amorphous In-Ga oxide (In:Ga = 2:1), In atom (bonded to 6 O at 2.05 to 2.32 Å), defect-free, quenched sample 5 by HSE06 on r2SCAN geometries (remark: such values missed their lab check, which had only other elements; a learned potential made the glass) => C_Q(¹¹⁵In) -270 MHz
In-Zn-O in the amorphous phase (In:Zn at. ratio 2:1), In atom (bonded to 6 O at 2.08 to 2.35 Å), no defects, quench #6 by r²SCAN (remark: such values missed their lab check, which had only other elements; a learned potential made the glass) => C_Q(¹¹⁵In) -209 MHz, EFG asymmetry parameter η 0.85
In-Ga-Zn oxide (amorphous, 4:1:1 metal atomic ratio), In atom (neighbours O at 2.03, 2.09, 2.10, 2.20 and 2.27 Å; nearest metal Zn at 3.08 Å; 2.49 Å from the defect) at interstitial H (charge +1; as a hydroxyl; nearest metals In at 2.5 Å, In at 2.5 Å, In at 2.8 Å, In at 3.0 Å and In at 3.3 Å) by HSE06 on r2SCAN geometries (remark: such values missed their lab check, which had only other elements; a learned potential made the glass) => C_Q(¹¹⁵In) -220 MHz, EFG asymmetry parameter η 0.56
amorphous In-Ga-Zn oxide (In:Ga:Zn = 2:1:3), In atom (bonded to 4 O and 1 H; to 5 O without the defect; 1.91 Å from the defect) at an O vacancy holding one H (charge +1; as H on metal; the missing O was bonded to 1 In and 2 Zn; nearest metals Zn at 1.8 Å, In at 2.0 Å, Zn at 2.6 Å, Zn at 3.4 Å and Zn at 3.4 Å) by r²SCAN (remark: such values missed their lab check, which had only other elements; a learned potential made the glass) => C_Q(¹¹⁵In) -310 MHz, EFG asymmetry parameter η 0.61
In-Ga-Zn oxide (amorphous, 3:2:1 metal atomic ratio), In atom (neighbours O at 2.12, 2.13, 2.13, 2.17 and 2.18 Å; nearest metal Zn at 2.99 Å; 2.37 Å from the defect) at an O vacancy (charge +2; the missing O was bonded to 2 In and 1 Ga; nearest metals Ga at 2.1 Å, In at 2.4 Å, In at 2.4 Å, In at 3.5 Å and Ga at 3.7 Å) by LAK on r2SCAN geometries (remark: such values missed their lab check, which had only other elements; a learned potential made the glass) => C_Q(¹¹⁵In) 181 MHz, EFG asymmetry parameter η 0.66
In-Ga-Zn oxide (amorphous, 2:1:1 metal atomic ratio), In atom (neighbours O at 2.14, 2.16, 2.16, 2.18 and 2.20 Å; H at 1.92 Å; nearest metal Zn at 2.86 Å; 1.92 Å from the defect) at an O vacancy holding one H (charge +1; as H on metal; the missing O was bonded to 3 In and 1 Zn; nearest metals In at 2.0 Å, Zn at 2.0 Å, In at 2.3 Å, In at 2.4 Å and Ga at 3.2 Å) by HSE06 on r2SCAN geometries (remark: such values missed their lab check, which had only other elements; a learned potential made the glass; the sign means little, as η is near 1) => C_Q(¹¹⁵In) 117 MHz, EFG asymmetry parameter η 0.97
In-Ga-Zn oxide (amorphous, 4:2:3 metal atomic ratio), In atom (bonded to 5 O; 3.99 Å from the defect) (the higher in coupling of 2 such) at an O vacancy with one H 2.2 Å away (charge -1; as H on metal; the missing O was bonded to 1 In, 1 Ga and 2 Zn; the metals nearest to the vacant site are Zn at 1.4 Å, Ga at 1.5 Å, Zn at 2.0 Å, In at 2.4 Å and Zn at 3.4 Å) by LAK on r2SCAN geometries (remark: such values missed their lab check, which had only other elements; a learned potential made the glass; it may ionize in a larger cell; metals trap two of the electrons, and in HSE06 such forms are almost never as stable as charge +1) => C_Q(¹¹⁵In) 264 MHz
In-Zn-O in the amorphous phase (In:Zn at. ratio 5:1), In atom (bonded to 6 O; 2.56 Å from the defect) at interstitial H (charge -1; as a hydroxyl; nearest metals Zn at 2.4 Å, In at 2.6 Å, In at 2.6 Å, In at 2.7 Å and In at 2.9 Å) by LAK on r2SCAN geometries (remark: such values missed their lab check, which had only other elements; a learned potential made the glass; metals trap two of the electrons, and in HSE06 such forms are almost never as stable as charge +1; includes a lasting rearrangement of the glass) => C_Q(¹¹⁵In) 240 MHz
In-Ga-O in the amorphous phase (In:Ga at. ratio 3:1), In atom (bonded to 6 O at 2.08 to 2.34 Å), no defects, quench #6 by HSE06 on r2SCAN geometries (remark: such values missed their lab check, which had only other elements; a learned potential made the glass) => C_Q(¹¹⁵In) 119 MHz
In-Ga-Zn oxide (amorphous, 3:1:1 metal atomic ratio), In atom (bonded to 6 O; 3.76 Å from the defect) at interstitial H (charge -1; as a hydroxyl; nearest metals Ga at 2.5 Å, In at 2.7 Å, Ga at 2.7 Å, In at 2.9 Å and Ga at 3.1 Å) by HSE06 on r2SCAN geometries (remark: such values missed their lab check, which had only other elements; a learned potential made the glass; it may ionize in a larger cell; metals trap two of the electrons, and in HSE06 such forms are almost never as stable as charge +1; includes a lasting rearrangement of the glass) => C_Q(¹¹⁵In) 107 MHz
In-Zn-O in the amorphous phase (In:Zn at. ratio 1:1), In atom (bonded to 6 O; to 5 O without the defect; 2.84 Å from the defect) at interstitial H (charge +1; as a hydroxyl; nearest metals In at 2.6 Å, In at 2.7 Å, In at 2.8 Å, Zn at 3.0 Å and In at 3.1 Å) by LAK on r2SCAN geometries (remark: such values missed their lab check, which had only other elements; a learned potential made the glass) => C_Q(¹¹⁵In) -182 MHz
In₂O₃ in the amorphous state, In atom (with a share of the trapped electrons; neighbours O at 2.16, 2.18, 2.21, 2.32 and 2.43 Å; nearest metal In at 2.83 Å; 2.75 Å from the defect) at interstitial H (charge -1; as a hydroxyl; nearest metals In at 2.5 Å, In at 2.6 Å, In at 2.8 Å, In at 2.8 Å and In at 3.0 Å) by LAK on r2SCAN geometries (remark: such values missed their lab check, which had only other elements; a learned potential made the glass; it may ionize in a larger cell; metals trap two of the electrons, and in HSE06 such forms are almost never as stable as charge +1; includes a lasting rearrangement of the glass) => C_Q(¹¹⁵In) -140 MHz, EFG asymmetry parameter η 0.85
amorphous In-Ga-Zn oxide (In:Ga:Zn = 2:3:1), In atom (bonded to 6 O at 2.08 to 2.37 Å), defect-free, quenched sample 6 by HSE06 on r2SCAN geometries (remark: such values missed their lab check, which had only other elements; a learned potential made the glass) => C_Q(¹¹⁵In) -187 MHz
In-Ga-Zn oxide (amorphous, 2:1:2 metal atomic ratio), In atom (bonded to 5 O; 3.37 Å from the defect) at interstitial H (charge -1; as H on metal; nearest metals Zn at 1.6 Å, In at 2.1 Å, In at 2.6 Å, In at 3.0 Å and In at 3.4 Å) by LAK on r2SCAN geometries (remark: such values missed their lab check, which had only other elements; a learned potential made the glass; usually not the lowest form at this charge) => C_Q(¹¹⁵In) 124 MHz
In-Ga-Zn oxide (amorphous, 10:1:1 metal atomic ratio), In atom (neighbours O at 2.12, 2.13, 2.13 and 2.15 Å; H at 1.95 Å; nearest metal In at 3.33 Å; 1.95 Å from the defect) at an O vacancy holding one H (charge +1; as H on metal; the missing O was bonded to 4 In; nearest metals In at 2.1 Å, In at 2.1 Å, In at 2.5 Å, In at 2.9 Å and Zn at 3.7 Å) by HSE06 on r2SCAN geometries (remark: such values missed their lab check, which had only other elements; a learned potential made the glass) => C_Q(¹¹⁵In) 257 MHz, EFG asymmetry parameter η 0.59
In-Ga-Zn oxide (amorphous, 1:1:2 metal atomic ratio), In atom (bonded to 5 O; 2.80 Å from the defect) at an O vacancy holding one H (charge +1; as H on metal; the missing O was bonded to 1 In and 2 Zn; nearest metals Zn at 1.9 Å, Zn at 1.9 Å, In at 2.8 Å, Ga at 3.2 Å and Ga at 3.4 Å) by LAK on r2SCAN geometries (remark: such values missed their lab check, which had only other elements; a learned potential made the glass) => C_Q(¹¹⁵In) -417 MHz